Compound & Symmetry & Case & Theory & Remark & Result & measured \\
\hline
CuInSe2 & P-4m2 & neutral O interstitial, 32-atom cell & LDA & - & calculated energy gap between occupied and unoccupied states 0.029 eV & - \\
IrRu2Fe6Ni3 & Cmmm, #65 & - & r2SCAN & - & highest spin moment of any atom 3.085 μ_B & - \\
CdMgSSe(11-20) & P3m1, #156 & 6.3 Å thick film & PBE & doubtful: it includes the strain energy of another functional's geometry & γ_surf 0.4 J/m² & - \\
ZrTi2N3 & I4/mmm, #139 & vanadium replacing Ti, 1 in every 10 substituted & PBE & - & electronic density of states near the Fermi level (within about 0.4 eV) 0.425 states/eV per atom; spin polarization P close to the Fermi level 0.97 %; M_tot per cell 0.728 μ_B; highest spin moment of any atom 0.697 μ_B & - \\
CoNiGe2 & Pmc21, #26 & - & PBE & - & enthalpy of formation -0.3 eV atom⁻¹ & - \\
Hf4ZrN5 & Immm, #71 & O_N (site 3 of 3), dopant: O, 20% & PW91 & - & electronic density of states near the Fermi level (within about 0.4 eV) 0.348 states/eV per atom & - \\
c-boron nitride & - & neutral N_i, in the boron-rich limit, using a cell of 32 atoms & PBE & - & energy of formation 11.4 eV & - \\
Al7P6As & Cm & neutral Al vacancy (site 4 of 7), 42-atom cell, from the pure elements & MACE-MPA-0 (machine-learned potential) & - & energy of formation 3.5 eV & - \\
MnSTe & Pca21 & - & MACE-MPA-0 (machine-learned potential) & - & frequency of the lowest Γ-point optical mode (negative values denote imaginary frequencies) 58.71 cm^-1 & - \\
C (carbon) & Fmmm, #69 & sheet, 4 layers thick & SevenNet-l3i5 (machine-learned potential) & doubtful: it includes the strain energy of another functional's geometry & cleavage energy -0.1 J/m² & - \\
CdMgTe2(11-20) & P3m1, #156 & 4.6 Å thick film & r2SCAN & - & EA 3.0 eV & - \\
Sc3InN4 & C2/m, #12 & neutral Vac_Sc (site 2 of 4), vs. pure elements, 32 atoms/cell & SevenNet-l3i5 (machine-learned potential) & - & energy of formation 7.1 eV & - \\
InGa3As4 & P-43m & neutral In vacancy, 32-atom cell, from the pure elements & r2SCAN & - & energy of formation 3.6 eV & - \\
cubic Ti3Sb & - & - & r2SCAN & - & cell length a 5.210 Å & a = 5.223 Å (A15) \\
Ta5WC6 & Cmmm & (010) surface, 13.4 Å film & PBE & - & electronic density of states near the Fermi level (within about 0.2 eV) 0.391 states/eV per atom & - \\
AlGa3Sb4 & P-43m, #215 & In_Al, 1 in every 4 substituted & PBE & doubtful & substitution energy E_sub 0.2 eV & - \\
Nb6AsP5 & Imm2 & (010) surface, 10.1 Å film & PBE & doubtful: it includes the strain energy of another functional's geometry & γ_surf 2.8 J/m² & - \\
Sr3Ta2NbO9 & P-3m1, #164 & - & PBEsol & - & enthalpy of formation -3.0 eV atom⁻¹ & - \\
Au5Sb & R32 & Ge substituting for Sb, 1 in 4 & SCAN & doubtful & electronic density of states near the Fermi level (within about 0.4 eV) 0.286 states/eV per atom & - \\
Mo2C (dimolybdenum carbide) & Pbcn, #60 & (010)-oriented surface, 9.1 Å thick film & MACE-MPA-0 (machine-learned potential) & - & γ_surf 3.0 J/m² & - \\
MoN (molybdenum mononitride) & P63/mmc, #194 & - & rVV10 & - & electronic density of states near the Fermi level (within about 0.4 eV) 0.392 states/eV per atom & - \\
MgPb(001) & C2/m, #12 & 10.7 Å thick film & RPBE & - & work function 3.7 eV & - \\
Ag (elemental silver) & - & Pd_Ag, dopant: Pd, 12.5% & r²SCAN+SOC & doubtful & electronic density of states near the Fermi level (within about 0.4 eV) 0.254 states/eV per atom & - \\
Hf2TaS5Se & Cm, #8 & - & r2SCAN & doubtful: it includes the strain energy of another functional's geometry & enthalpy of formation -1.5 eV atom⁻¹ & - \\